{"formula": "Co2Ni3Pt", "sg": "P3m1", "case": "(0001) biaxial strain, ε = -2.4%", "xc": "PBEsol+DMFT", "largest screened d-shell local moment in the paramagnetic phase [μ_B]": 1.052, "highest instantaneous on-site magnetic moment of the d electrons [μ_B]": 1.691, "quasiparticle mass renormalisation": 2.426}
{"formula": "Se3Ta2", "sg": "P2_1/m", "case": "(001) biaxial strain, ε = +3%", "xc": "optB86b-vdW", "density of electronic states g(E) within roughly 0.2 eV on either side of the Fermi level [states/eV per atom]": 0.439}
{"formula": "ordered Ga0.5Al0.5As", "sg": "Cm", "xc": "r²SCAN", "m_e* [m_e]": 0.14}
{"formula": "Nb3Ta2W3", "sg": "Immm", "xc": "PET-MAD-S 1.6 (machine-learned potential)", "VRH shear modulus G [GPa]": 50.40, "Young's modulus (Voigt–Reuss–Hill average) [GPa]": 136.3, "VRH Poisson's ratio": 0.353, "aggregate compressional wave velocity V_P [km s⁻¹]": 3.932, "polycrystalline transverse sound velocity [km s⁻¹]": 1.876, "θ_D from the mean sound velocity [K]": 243.0}
{"formula": "Lu3Sc3Al2N", "sg": "Fmm2", "xc": "GGA-PBEsol", "density of electronic states g(E) within roughly 0.2 eV on either side of the Fermi level [states/eV per atom]": 0.811}
{"formula": "S2Se4Te2TiV3", "sg": "P3m1", "xc": "r²SCAN+D3(BJ)", "formation energy from the elements [eV per atom]": -0.80}
{"formula": "CdI4Ti2", "sg": "C2/m", "case": "(001) plane strained biaxially by +1.6%, remaining dimensions unchanged", "xc": "r²SCAN", "elastic strain energy [meV/atom]": 1.484, "mean biaxial stress (tension positive) [GPa]": 0.531}
{"formula": "TaIr2", "sg": "Fd-3m", "xc": "r²SCAN+rVV10", "density of electronic states g(E) within roughly 0.2 eV on either side of the Fermi level [states/eV per atom]": 1.145}